First-principles data

With PBEsol, we obtain for tetragonal Ge3Si [P-4m2] (+3.6% biaxial strain in the (001) plane) a lattice constant a of 4.121 angstrom, a unit-cell edge length c of 5.439 angstrom, a crystallographic density Dx of 4.422 g/cm³, a mean distance to the closest neighbouring atom of 2.460 angstrom, a smallest first-neighbour distance of germanium of 2.451 angstrom and a longest Ge–X distance (X = first-shell neighbor) of 2.487 angstrom.